{"compound": "hexagonal tantalum disilicide (TaSi₂)", "space_group": "P6₂22", "system": "freestanding 0.45-nm-diameter nanowire oriented along the [10-10] direction, periodic Ta₃Si₆ cell of 9 atoms, current parallel to the wire, at 300 K", "method": "PBEsol + non-self-consistent spin-orbit coupling on rescaled r2SCAN geometries", "remark": "not checked against measurements; partly reconstructed from the ideal cut", "ballistic conductance [G₀]": 1.90, "ballistic conductance per cross-sectional area [×10¹⁵ S/m²]": 0.945, "ratio to the bulk's ballistic conductance per area": 2.63, "ratio to the bulk's conductivity (at the same constant relaxation time)": 2.76}
{"compound": "tetragonal molybdenum disilicide (MoSi₂)", "space_group": "I4/mmm", "system": "freestanding 2-nm-diameter nanowire oriented along the [110] direction, periodic Mo₃₆Si₇₀ cell of 106 atoms, current parallel to the wire, at 300 K", "method": "PBEsol on rescaled r2SCAN geometries", "remark": "not checked against measurements; functionals differ widely on its moments; its moments gain little, and may vanish with more k-points; the k-mesh may miscount a channel", "ballistic conductance [G₀]": 9.16, "ballistic conductance per cross-sectional area [×10¹⁵ S/m²]": 0.228, "ratio to the bulk's ballistic conductance per area": 1.87, "ratio to the bulk's conductivity (at the same constant relaxation time)": 0.871}
{"compound": "trigonal Al₃Cu₂", "space_group": "P-3m1", "system": "freestanding 1.16-nm-diameter nanowire oriented along the [2-1-10] direction, periodic Al₁₈Cu₁₂ cell of 30 atoms, current parallel to the wire, at 300 K", "method": "PBEsol on rescaled r2SCAN geometries", "remark": "not checked against measurements; functionals differ widely on its moments", "ballistic conductance (Fermi level shifted by -0.2 eV) [G₀]": 8.21, "ballistic conductance (Fermi level shifted by -0.1 eV) [G₀]": 7.91, "ballistic conductance (Fermi level shifted by +0.1 eV) [G₀]": 8.83, "ballistic conductance (Fermi level shifted by +0.2 eV) [G₀]": 8.68}
{"compound": "cubic AlSc", "space_group": "Pm-3m", "system": "freestanding 0.47-nm-diameter nanowire oriented along the [100] direction, periodic Al₂Sc cell of 3 atoms, current parallel to the wire, at 300 K", "method": "PBEsol on rescaled r2SCAN geometries", "remark": "not checked against measurements; the relaxation wasn't fully converged", "ballistic conductance (Fermi level shifted by -0.2 eV) [G₀]": 2.20, "ballistic conductance (Fermi level shifted by -0.1 eV) [G₀]": 2.90, "ballistic conductance (Fermi level shifted by +0.1 eV) [G₀]": 2.58, "ballistic conductance (Fermi level shifted by +0.2 eV) [G₀]": 3.28}
{"compound": "orthorhombic titanium monosilicide (TiSi)", "space_group": "Pnma", "system": "freestanding 0.82-nm-diameter nanowire oriented along the [001] direction, periodic Ti₉Si₉ cell of 18 atoms, current parallel to the wire, at 300 K", "method": "DFT-r2SCAN", "remark": "not checked against measurements; magnetic here, unlike the bulk, perhaps spuriously; another spin state competes; another spin state is nearly tied, and may conduct very differently; very sensitive to the Fermi level; a lower magnetic state may have been missed", "ballistic conductance [G₀]": 1.59, "ballistic conductance per cross-sectional area [×10¹⁵ S/m²]": 0.232, "ratio to the bulk's ballistic conductance per area": 0.999, "ratio to the bulk's conductivity (at the same constant relaxation time)": 0.731, "share of the ballistic conductance in the majority spin channel [%]": 34}
{"compound": "cubic purple plague (AuAl₂)", "space_group": "Fm-3m", "system": "freestanding 0.77-nm-diameter nanowire oriented along the [110] direction, periodic Al₇Au₄ cell of 11 atoms, current parallel to the wire, at 300 K", "method": "RPBE on rescaled r2SCAN geometries", "remark": "not checked against measurements", "ballistic conductance (Fermi level shifted by -0.2 eV) [G₀]": 4.03, "ballistic conductance (Fermi level shifted by -0.1 eV) [G₀]": 5.01, "ballistic conductance (Fermi level shifted by +0.1 eV) [G₀]": 4.92, "ballistic conductance (Fermi level shifted by +0.2 eV) [G₀]": 6.89}
{"compound": "ZrSi2", "space_group": "Cmcm", "system": "free-standing 1.32 nm diameter [001] nanowire, 30 atoms per repeat, as Zr10Si20, 300 K, current along the wire", "method": "PBEsol + non-self-consistent spin-orbit coupling on rescaled r2SCAN geometries", "remark": "not checked against measurements", "ballistic conductance (Fermi level shifted by -0.2 eV) [G₀]": 4.81, "ballistic conductance (Fermi level shifted by -0.1 eV) [G₀]": 4.11, "ballistic conductance (Fermi level shifted by +0.1 eV) [G₀]": 5.47, "ballistic conductance (Fermi level shifted by +0.2 eV) [G₀]": 6.94}
{"compound": "cubic AlIr", "space_group": "Pm-3m", "system": "freestanding 2.44-nm-diameter nanowire oriented along the [100] direction, periodic Al₅₂Ir₅₂ cell of 104 atoms, current parallel to the wire, at 300 K", "method": "DFT-r2SCAN", "remark": "not checked against measurements", "ballistic conductance [G₀]": 30.3, "ballistic conductance per cross-sectional area [×10¹⁵ S/m²]": 0.504, "ratio to the bulk's ballistic conductance per area": 1.56, "ratio to the bulk's conductivity (at the same constant relaxation time)": 1.24}
{"compound": "hexagonal palladium silicide (Pd₂Si)", "space_group": "P-62m", "system": "freestanding 0.87-nm-diameter nanowire oriented along the [2-1-10] direction, periodic Pd₁₈Si₉ cell of 27 atoms, current parallel to the wire, at 300 K", "method": "DFT-r2SCAN", "remark": "not checked against measurements; partly reconstructed from the ideal cut; very sensitive to the Fermi level", "ballistic conductance (Fermi level shifted by -0.2 eV) [G₀]": 1.76, "ballistic conductance (Fermi level shifted by -0.1 eV) [G₀]": 1.67, "ballistic conductance (Fermi level shifted by +0.1 eV) [G₀]": 5.22, "ballistic conductance (Fermi level shifted by +0.2 eV) [G₀]": 3.55}
{"compound": "hexagonal IrAl₃", "space_group": "P6₃/mmc", "system": "freestanding 0.46-nm-diameter nanowire oriented along the [10-10] direction, periodic Al₆Ir₂ cell of 8 atoms, current parallel to the wire, at 300 K", "method": "PBEsol on rescaled r2SCAN geometries", "remark": "not checked against measurements; partly reconstructed from the ideal cut", "ballistic conductance (Fermi level shifted by -0.2 eV) [G₀]": 1.48, "ballistic conductance (Fermi level shifted by -0.1 eV) [G₀]": 2.52, "ballistic conductance (Fermi level shifted by +0.1 eV) [G₀]": 3.22, "ballistic conductance (Fermi level shifted by +0.2 eV) [G₀]": 3.47}
{"compound": "tetragonal Al₃Os₂", "space_group": "I4/mmm", "system": "freestanding 1.34-nm-diameter nanowire oriented along the [100] direction, periodic Al₁₉Os₁₃ cell of 32 atoms, current parallel to the wire, at 300 K", "method": "PBEsol + non-self-consistent spin-orbit coupling on rescaled r2SCAN geometries", "remark": "not checked against measurements; functionals differ widely on its moments; its moments gain little, and may vanish with more k-points", "ballistic conductance (Fermi level shifted by -0.2 eV) [G₀]": 10.5, "ballistic conductance (Fermi level shifted by -0.1 eV) [G₀]": 11.2, "ballistic conductance (Fermi level shifted by +0.1 eV) [G₀]": 11.4, "ballistic conductance (Fermi level shifted by +0.2 eV) [G₀]": 11.8}